Compound & Symmetry & Functional & Result \\
\hline
trigonal Co8Ga7Ge5 & #156 & r2SCAN & ΔH_f -0.12 eV per atom \\
tetragonal La2ZnO2Te2 & #115 & the study of doping limits (r2SCAN, against HSE06's band edges) & p-type pinning energy relative to the VBM 0.04 eV; n-type doping limit below the conduction band minimum 0.80 eV; lower of the n-type and p-type doping limits 0.04 eV \\
hexagonal W7Re2B4C7 & #187 & r2SCAN & average volume per atom 10.0 Å³ per atom \\
monoclinic CaYAlGeO6 & #7 & r2SCAN & ΔH_f -3.06 eV per atom \\
monoclinic MgTi2N3 & #12 & r2SCAN & elongation of the equilibrium crystal shape 1.01; average surface energy of the equilibrium crystal shape 1.30 J/m2; formation energy E_f of 5 nm NPs -1.593 eV per atom \\
orthorhombic CdSnAs2 & #55 & r2SCAN+rVV10 & average surface energy of the equilibrium crystal shape 0.51 J/m2; fraction of the Wulff shape covered by the predominant {hkl} family 39 %; flatness of the equilibrium crystal shape 1.72; elongation of the equilibrium crystal shape 1.02; Wulff crystal sphericity 0.88; formation energy E_f of 5 nm NPs 0.000 eV per atom \\
cubic Co2Sc3AlO8 & #212 & r2SCAN+U & D_calc 4.28 g cm⁻³; decomposition energy (negative if stable) 46 meV atom⁻¹ \\
monoclinic ordered Ba0.5Sr0.5O2 & #12 & r2SCAN & average volume per atom 15.6 Å³ per atom \\